Crystal, Case, Method, Remark, Energy barrier to the tetragonal phase [meV per formula unit]
polar orthorhombic (Pca21) ZrO2 with Sr on 3.12% of the cation sites and compensating vacancies on 1.56% of the O sites, "Zr31SrO63 SQS (one configuration), (111) film strained biaxially by +2%, collective polarization reversal, o-t-o path", HSE06 on r2SCAN+rVV10 geometries, not checked against measurements; the tetragonal structure is distorted; the reversed state isn't stable, 20.2